First-principles data

crystal & space group & system & experiment & method & remark & result \\
\hline
S$_3$SeSn$_2$Te$_2$W & Cm & - & - & hybrid DFT (HSE06) & - & density of states within about 0.2 eV of the Fermi level 0.332 states/eV per atom \\
FePS4 & C2/m & - & - & rev-vdW-DF2 & - & density of states within about 0.2 eV of the Fermi level 0.343 states/eV per atom; spin polarisation near the Fermi level -87.24 %; largest spin moment on one atom 0.968 μB \\
AlCa$_2$Cu$_3$Ga$_4$ & P$\bar{4}$m2 & - & - & DFT (r2SCAN) & - & density of states within about 0.2 eV of the Fermi level 0.394 states/eV per atom \\
Al$_3$La$_2$Zn$_5$ & P$\bar{4}$m2 & under 3 GPa pressure & - & AM05 & doubtful & density of states within about 0.2 eV of the Fermi level 0.386 states/eV per atom \\
AlPd$_2$ & P6$_3$/mmc & - & - & WC & - & density of states within about 0.2 eV of the Fermi level 0.279 states/eV per atom \\
Hf$_4$O & Pm$\bar{3}$m & - & - & SCAN+rVV10 & - & density of states within about 0.2 eV of the Fermi level 0.670 states/eV per atom \\
VSiSe & P4/nmm & - & - & LDA (VWN) & - & density of states within about 0.2 eV of the Fermi level 0.594 states/eV per atom \\
AsRuTi & P$\bar{6}$2m & - & - & PBEsol+SOC & - & density of states within about 0.2 eV of the Fermi level 0.771 states/eV per atom \\
Ge$_5$NbSiTi$_2$ & C2 & - & - & SCAN+rVV10 & - & density of states within about 0.2 eV of the Fermi level 0.320 states/eV per atom \\
Cd2SSe & P4/nmm & - & - & rev-vdW-DF2 & - & density of states within about 0.2 eV of the Fermi level 0.177 states/eV per atom \\
Si2Ge3C & Cm & - & - & DFT (r2SCAN) & - & density of states within about 0.2 eV of the Fermi level 0.064 states/eV per atom \\
CoPd$_5$Pt$_2$ & I4/mmm & - & - & DFT (PBEsol) & doubtful & density of states within about 0.2 eV of the Fermi level 1.535 states/eV per atom; spin polarisation near the Fermi level -35.35 % \\
AlFe$_2$Hf & Fm$\bar{3}$m & uniaxial strain ε = -1% along [110] & - & DFT (r2SCAN) & - & density of states within about 0.2 eV of the Fermi level 0.937 states/eV per atom; mean Fermi velocity 2.435 10⁵ m/s; spin polarisation near the Fermi level -43.18 %; largest spin moment on one atom 2.279 μB; energy relative to the unstrained cell -0.943 meV/atom; uniaxial stress, positive in tension -2.263 GPa \\
FeO$_3$Ti & R$\bar{3}$c & - & FeO3Ti (R-3): ordered moment = 4 μB (for Fe, approximate, neutron diffraction) & PBEsol+SOC & not the ground state & density of states within about 0.2 eV of the Fermi level 0.505 states/eV per atom; largest spin moment on one atom 3.548 μB; largest orbital moment on one atom, in size 0.039 μB \\
Lu4ZrAg5 & P4/mmm & - & - & MGGAC & - & density of states within about 0.2 eV of the Fermi level 0.788 states/eV per atom \\
O$_5$RuW & Amm2 & - & - & LAK & - & density of states within about 0.2 eV of the Fermi level 0.235 states/eV per atom \\
FeTe$_4$Ti$_2$ & C2/m & - & - & DFT (r2SCAN) & - & density of states within about 0.2 eV of the Fermi level 0.686 states/eV per atom \\
AgAu$_2$Sn$_6$ & C2/m & - & - & DFT-LDA & - & density of states within about 0.2 eV of the Fermi level 0.423 states/eV per atom \\
Al$_5$MgSc$_4$ & P4/mmm & under biaxial strain of -1.5% in the (001) plane & - & optB86b-vdW & - & density of states within about 0.2 eV of the Fermi level 0.636 states/eV per atom \\
Ir$_2$Mg$_2$TiVZn$_2$ & P$\bar{4}$m2 & - & - & DFT (PBEsol) & - & density of states within about 0.2 eV of the Fermi level 0.711 states/eV per atom; shear modulus (Hill average) 49.12 GPa; Young's modulus (Hill average) 133.3 GPa; elastic constant C11 234.6 GPa; elastic constant C12 94.80 GPa; elastic constant C13 137.5 GPa \\
alpha-molybdenum diboride & P6/mmm & - & - & WC & - & density of states within about 0.2 eV of the Fermi level 0.492 states/eV per atom; mean Fermi velocity 6.385 10⁵ m/s \\
Cl$_3$HfK & P6$_3$/mmc & - & - & TM & doubtful & density of states within about 0.2 eV of the Fermi level 0.359 states/eV per atom \\
Co$_2$Ir$_2$Ru$_3$ & R$\bar{3}$m & - & - & DFT (PBEsol) & - & density of states within about 0.2 eV of the Fermi level 1.186 states/eV per atom; spin polarisation near the Fermi level -11.65 %; largest spin moment on one atom 1.401 μB \\
Fe2CoPd & I4/mmm & on the lattice of Fe2CoNi & - & DFT (r2SCAN) & - & density of states within about 0.2 eV of the Fermi level 0.694 states/eV per atom; mean Fermi velocity 4.066 10⁵ m/s; spin polarisation near the Fermi level -66.47 %; largest spin moment on one atom 2.842 μB \\